| formula | system | method | remark | mixing enthalpy ΔH_mix with respect to CdTiCl6 and CdTiBr6 in the same 2D structure [meV per atom] |
|---|---|---|---|---|
| CdTiBr3Cl3 | 2D slab | AM05 | doubtful: the cell and its end members may not have kept one structure | -3.502 |
| CdTiBr5Cl | sheet | DFT (PBE) | doubtful: the cell and its end members may not have kept one structure | -1.309 |